Simulation summary

Li2GeO3 (C2) by DFT (r2SCAN) => D_calc 3.57 g/cm³, cohesive energy 4.61 eV per atom [measured: Li2GeO3 (Cmc21): density 3.5 g/cm³ (single crystal, 293 K, ultrasonic velocity)]